Computed values

r2SCAN+rVV10 predicts that a single Ti adatom on a free-standing MoS$_2$ (2H) monolayer at 2% biaxial compression (remark: the same atoms are lower as another defect; not checked against measurements) has a binding energy of the free neutral atom to the sheet (positive if bound) of 2.34 eV.